Computed values

Compound & Case & Theory & Remark & Result \\
\hline
wurtzite-structure GaN with 16.7% of its cation sites occupied by B & (0001) film, 0% epitaxial strain, one Ga40B8N48 SQS supercell, single-domain state & DFT-LDA & not checked against measurements; functionals disagree widely & e33 -1.17 C m⁻² \\
aqueous cleavage of the Si-Cl bond of Si(OSiH3)3-Cl (a cluster model of SiO2 with leftover Cl) by water (helped by HF) & associative pathway, 3 additional explicit waters, etchant concentration 1 mol/L & ωB97M-V/SMD//B3LYP-D4 & this method missed its lab check; the change with temperature is unreliable & Gibbs energy of activation at 80 °C taken as the largest increase from the reactants or any preceding minimum 65.6 kJ mol⁻¹; lg(k/s⁻¹) per bond from Eyring theory at 80 °C and c(etchant) = 1 mol/L 3.2 \\
amorphous multicomponent oxide with In, Ga and Zn cations in a mole ratio of 2:1:2 & O atom (bonded to 2 In and 1 Zn; 3.57 Å from the defect) at interstitial H (charge +1; as a hydroxyl; nearest metals Zn at 2.4 Å, Zn at 2.5 Å, In at 2.8 Å, Ga at 3.0 Å and In at 3.1 Å) & r²SCAN & such values missed their lab check; a learned potential made the glass & ¹⁷O quadrupole coupling C_Q (eQV_zz/h) -5.85 MHz; EFG asymmetry parameter η 0.81 \\
InGaZnO4:Sc (R3m, 25% substitution on the Zn site, [Sc] = 3.1×10²¹ cm⁻³) & gallium and zinc occupying different crystal layers, neutral dopant superlattice, r2SCAN cell parameters of the undoped host, SOC excluded & HSE06 on r2SCAN geometries & this method missed its lab check & rigid-band blue shift of the absorption edge of the undoped host at the same electron density 2.012 eV; electron optical mass (pristine host, rigid-band model, same carrier concentration) 0.637 mₑ; unscreened intraband plasma energy ħω_p of the dopant-free host with the Fermi level rigidly shifted to the same electron density 2.58 eV \\
methylated amorphous SiO2 with 2.8 Si-CH3/nm² and 1.4 OH/nm² (model of SiOCH) & RuO4 adsorbed on a full inhibitor layer of butanoic acid (bound by nPrCOOH + OH* → C4H7O2* + H2O; 0.7 per nm²), surface cell area 1.45 nm² & transition-state theory on HSE06-D3(BJ)//r2SCAN+rVV10 & not checked against measurements; one patch of a glass that a learned potential made; the slab may have a lower form; with estimated vibrations & molecular desorption activation energy from the local Arrhenius slope at 250 °C 0.36 eV; log10 of the molecular desorption rate constant in s⁻¹ at 150 °C 11.1; log10 of the molecular desorption rate constant in s⁻¹ at 250 °C 12.0; log10 of the molecular desorption rate constant in s⁻¹ at 350 °C 12.5 \\
dehydrogenation of CH3CH2OH* to CH3CH2O* by adsorbed N,N'-dimethylacetamidinate to form the adsorbed amidine on Ni(111) & HMe-amd: N,N'-dimethylacetamidine, Me-amd: N,N'-dimethylacetamidinate & harmonic transition-state theory on RPBE//rev-vdW-DF2 & - & log10 of the forward rate constant in s⁻¹ at 200 °C, per site at unit coverages 5.2; log10 of the forward rate constant in s⁻¹ at 300 °C, per site at unit coverages 6.2; log10 of the forward rate constant in s⁻¹ at 400 °C, per site at unit coverages 6.9; log10 of the reverse rate constant in s⁻¹ at 300 °C, per site at unit coverages 9.6 \\
amorphous Ta2O5 with 4.7 OH/nm² & tricarbonyl(trimethylenemethane)ruthenium adsorbed on a full inhibitor layer of acetylacetone (enol) (bound by Hacac + OH* → C5H7O2* + H2O; 3.1 per nm²), less one molecule per cell,, surface cell area 1.27 nm² & ωB97M-V//r2SCAN+rVV10 & not checked against measurements; one patch of a glass that a learned potential made; the slab has a lower form & energy change on adsorption of the intact molecule (negative if bound) -0.88 eV \\
initially bare MgO(100), after adsorbing 2.8 HBr per nm² & 1.41 nm² cell & r2SCAN+rVV10 & a rebuilt layer, which a real surface needn't reach & pre-modification mean Bader charge of surface Mg that becomes bonded to 1 added Br 1.74 e; post-modification mean Bader charge of surface Mg bound to 1 added Br 1.74 e; pre-modification average Mg–O back-bond distance (bonds that remain unbroken) at surface Mg sites that bind 1 added Br 2.095 angstrom; average backbond length to O after the modification for surface Mg bound to 1 of the added Br (intact backbonds only) 2.137 angstrom \\